DFT results

The initial uptake of tricarbonyl(cycloheptatriene)molybdenum with no inhibitor on bare Mo(110) versus amorphous TiO2 with 4.1 OH per nm² (precursor at 10 Pa) was studied in transition-state theory on rev-vdW-DF2//r2SCAN+rVV10 (no better than guessing on published processes) (remark: this method missed its lab check on sticking probabilities; first steps on ideal surfaces, not a film's selectivity; one patch of a glass that a learned potential made; the limits are for a further step that takes 1 s or no time; this approach missed its lab check on selectivity; uptake on Mo(110) may be too high), where its lower bound on log10(r_uptake on Mo(110) / r_uptake on TiO2) at 150 °C equals 4.5, its lower bound on log10(r_uptake on Mo(110) / r_uptake on TiO2) at 250 °C equals 4.9, its lower bound on log10(r_uptake on Mo(110) / r_uptake on TiO2) at 350 °C equals 5.2, its orders of magnitude by which uptake on Mo(110) is faster than on TiO2 at 150 °C, upper limit equals 11.5, its orders of magnitude by which uptake on Mo(110) is faster than on TiO2 at 250 °C, upper limit equals 13.0 and its orders of magnitude by which uptake on Mo(110) is faster than on TiO2 at 350 °C, upper limit equals 12.4.